{"formula": "In2Te4S", "sg": "P-1", "case": "temperature: 300", "xc": "derived from AMSET without the carriers' screening of phonons (r2SCAN's bands fitted to HSE06's, with spin-orbit coupling), and from the phonons' Boltzmann equation (r2SCAN+rVV10)", "peak dimensionless figure of merit for electron carriers at 300 K with the calculated phonon thermal conductivity κ_ph": 0.11}
{"formula": "AgHg2AlTe4", "sg": "Pc, monoclinic", "case": "temperature: 300, bands: hse06, carriers: electrons, doping: 19", "xc": "derived from AMSET without the carriers' screening of phonons (r2SCAN's bands fitted to HSE06's, with spin-orbit coupling), and from the phonons' Boltzmann equation (r2SCAN+rVV10)", "peak dimensionless figure of merit for electron carriers at 300 K with the calculated phonon thermal conductivity κ_ph": 0.19}
{"formula": "InGaTe3Se2", "sg": "Cm, monoclinic", "case": "temperature: 300", "xc": "derived from AMSET without the carriers' screening of phonons (r2SCAN's bands fitted to HSE06's, with spin-orbit coupling), and from the phonons' Boltzmann equation (r2SCAN+rVV10)", "peak dimensionless figure of merit for electron carriers at 300 K with the calculated phonon thermal conductivity κ_ph": 0.09}
{"formula": "SnAs2", "sg": "Pbam, orthorhombic", "case": "temperature: 300", "xc": "derived from AMSET without the carriers' screening of phonons (r2SCAN's bands fitted to HSE06's, with spin-orbit coupling), and from the phonons' Boltzmann equation (r2SCAN+rVV10)", "peak dimensionless figure of merit for electron carriers at 300 K with the calculated phonon thermal conductivity κ_ph": 0.10}
{"formula": "Zn2SnSiAs4", "sg": "I-4", "xc": "derived from AMSET without the carriers' screening of phonons (r2SCAN's bands fitted to HSE06's, with spin-orbit coupling), and from the phonons' Boltzmann equation (r2SCAN)", "peak dimensionless figure of merit for electron carriers at 300 K with the calculated phonon thermal conductivity κ_ph": 0.02}
{"formula": "CdInAsS", "sg": "R3m", "xc": "derived from AMSET without the carriers' screening of phonons (r2SCAN's bands fitted to HSE06's, with spin-orbit coupling), and from the phonons' Boltzmann equation (r2SCAN+rVV10)", "peak dimensionless figure of merit for electron carriers at 300 K with the calculated phonon thermal conductivity κ_ph": 0.01}
{"formula": "SrZn2Sb2", "sg": "Pnma", "case": "temperature: 300", "xc": "derived from AMSET without the carriers' screening of phonons (r2SCAN's bands fitted to HSE06's, with spin-orbit coupling), and from the phonons' Boltzmann equation (r2SCAN+rVV10)", "peak dimensionless figure of merit for electron carriers at 300 K with the calculated phonon thermal conductivity κ_ph": 0.49}
{"formula": "CuPt-type In0.5Ga0.5P", "xc": "derived from AMSET without the carriers' screening of phonons (r2SCAN's bands fitted to HSE06's, with spin-orbit coupling), and from the phonons' Boltzmann equation (r2SCAN)", "peak dimensionless figure of merit for electron carriers at 300 K with the calculated phonon thermal conductivity κ_ph": 0.00}